Simulation summary

trigonal Ga1 N3 Sc2 (No. 164), ε_[11-20] = -2.4%, uniaxial
functional: PET-MAD-S 1.6 (machine-learned potential)
E(ε) − E(0): 7.125 meV/atom
tension-positive uniaxial stress: -9.092 GPa

carbon, two-dimensional crystal, under an in-plane biaxial strain of -1.6%
functional: AM05
E(ε) − E(0): 18.52 meV/atom
avg. in-plane σ2D (tension > 0): -7.193 N/m